According to DFT-r2SCAN, Ti5Sn2C3 [R-3m] has a bulk modulus B_0 of 161 GPa.
According to DFT-r2SCAN, Na9ScMo6O24 [R-3] has a bulk modulus B_0 of 32 GPa.
At the DFT-r2SCAN level, Hf3TaN2 [P2_1/m] shows a bulk modulus B_0 of 217 GPa.
At the DFT-r2SCAN level, Zr6O [P-31c] shows a bulk modulus B_0 of 117 GPa.
According to r²SCAN+rVV10, ZnMn3Te4 [P-43m] has a bulk modulus B_0 of 44 GPa.
According to DFT-r2SCAN, NaAuGe [Imm2] has a bulk modulus B_0 of 61 GPa.
According to DFT-r2SCAN, Cu3SnP7 [P2_1/m] has a bulk modulus B_0 of 61 GPa.
According to DFT-r2SCAN, LuRu [Pm-3m] has a bulk modulus B_0 of 136 GPa.
According to DFT-r2SCAN, V36Rh17C18Sb [P-6m2] has a bulk modulus B_0 of 254 GPa.
According to DFT-r2SCAN, Zr2TaSi2 [P4/mbm] has a bulk modulus B_0 of 165 GPa.
According to DFT-PBEsol, Zr10Al3Sb3 [P-62m] has a bulk modulus B_0 of 116 GPa.
At the DFT-r2SCAN level, Y3SiO [Pnma] shows a bulk modulus B_0 of 88 GPa.
According to DFT-r2SCAN, Cs3PO4 [Pnma] has a bulk modulus B_0 of 31 GPa.
According to DFT-r2SCAN, Ag3SnAs7 [P2_1/m] has a bulk modulus B_0 of 60 GPa.
According to DFT-r2SCAN, MgTi3N [Pm-3m] has a bulk modulus B_0 of 149 GPa.
At the r²SCAN+rVV10 level, Rb2TeS [Pnma] shows a bulk modulus B_0 of 17 GPa.